DFT results

| Formula | Space group | Method | Result | measured |
|---|---|---|---|---|
| Sb₂OTe₂ | C2/m | r2SCAN+rVV10 | C46 -6.3 GPa | - |
| Na3Sr2UO6 | C2/m | r2SCAN+U | U local moment 0.90 μ_B | - |
| Nd2ThPN5 | I4/mcm | r²SCAN | closest P–N contact distance 1.64 Å; closest Nd–N contact distance 2.46 Å; closest Th–N contact distance 2.71 Å | - |
| CeHg₂Co₃F₁₂ | C2/m | r2SCAN+U | enthalpy of formation -2.4 eV atom⁻¹ | - |
| KNaSnS₃ | Cmcm | r2SCAN+rVV10 shifted to the HSE06 gap | long-wavelength refractive index 2.07; optical dielectric constant 4.30; n(589 nm) 2.22; Δn(λ → ∞) 0.036; birefringence at 589 nm 0.079; threshold energy for direct absorption of 1 per micrometer 2.23 eV | - |
| HfCr₆Ge₆ | Amm2 | r²SCAN | enthalpy of formation -0.1 eV atom⁻¹ | - |
| La₃RhPd | P2₁/c | r²SCAN | mean Bader basin volume V_Bader of La 26.7 Å³; mean Bader basin volume V_Bader of Rh 31.4 Å³; mean Bader basin volume V_Bader of Pd 30.9 Å³ | - |
| Ca2Mo2Si2C | C2/m | r²SCAN | Fermi-level DOS projected onto Ca 3d orbitals (per eV per Ca atom) 0.28; Fermi-level DOS projected onto Mo 4d orbitals (per eV per Mo atom) 0.80; Fermi-level DOS projected onto Si 3p orbitals (per eV per Si atom) 0.19; Fermi-level DOS projected onto C 2p orbitals (per eV per C atom) 0.14 | - |
| rocksalt lead(II) selenide | - | r2SCAN+rVV10 | compression modulus 54 GPa | bulk modulus = 54.1 GPa (298 K) |
| K₂NaMnF₆ | I4/mmm | r2SCAN+U | main component V_zz of the EFG tensor at K 0.69 ×10²¹ V/m²; EFG asymmetry parameter η at the K site 0.00; magnitude of C_Q(K) 1.00 MHz; frequency of the uppermost K NQR line 0.501 MHz; main component V_zz of the EFG tensor at Na -0.61 ×10²¹ V/m²; EFG asymmetry parameter η at the Na site 0.00 | - |
| Zn₃In₂O₆ | P1 | r²SCAN | Zn 3d orbital occupancy per atom 9.9; centroid of the occupied Zn 3d PDOS (E_VBM = 0) -4.33 eV; In 5s orbital occupancy per atom 0.6; centroid of the occupied In 5s PDOS (E_VBM = 0) -4.99 eV; In 5p orbital occupancy per atom 0.7; centroid of the occupied In 5p PDOS (E_VBM = 0) -3.43 eV | - |
| beryllium polonide | P6₃mc | r2SCAN+rVV10 | energy separation ΔE to the next valence band 0.00 eV | - |
| BaNiZn2Ga | P4/mmm | r²SCAN | main component V_zz of the EFG tensor at Ba 0.45 ×10²¹ V/m²; EFG asymmetry parameter η at the Ba site 0.00; magnitude of C_Q(Ba) 2.59 MHz; frequency of the uppermost Ba NQR line 1.30 MHz; main component V_zz of the EFG tensor at Ni 1.51 ×10²¹ V/m²; EFG asymmetry parameter η at the Ni site 0.00 | - |
| PdPt₂Cu | R3̄m | r²SCAN | imaginary dielectric function ε_2 (interband only) at 0.5 eV 123; imaginary dielectric function ε_2 (interband only) at 0.75 eV 73; imaginary dielectric function ε_2 (interband only) at 1 eV 39; imaginary dielectric function ε_2 (interband only) at 1.25 eV 28; imaginary dielectric function ε_2 (interband only) at 1.5 eV 23; imaginary dielectric function ε_2 (interband only) at 2 eV 18 | - |
| Li₂VF₆ | P4₂/mnm | r2SCAN+U | hole effective mass along the c axis 36 m₀ | - |
| RhPSe | P21/c | r²SCAN | average electron effective mass 0.57 m₀ | - |